## bare θ-TaN(0001), ending in Ta, surface Ta atom (bonded to H and 3 N, and to O of the adsorbate; level with the adsorbate-free surface's top heavy atom) beside reacted acetic acid (split into C2H3O (on Ta), O (on Ta) and H (on Ta)), coverage 1.12 per nm²
r2SCAN+rVV10 results
remark: the surface is metastable, as it has a lower form; other products may be lower
Ta-H bond distance: 2.09 Å
shortest Ta–N bond length: 2.23 Å
Ta-N bond length (max): 2.26 Å
Ta–O bond length to the adsorbate: 2.05 Å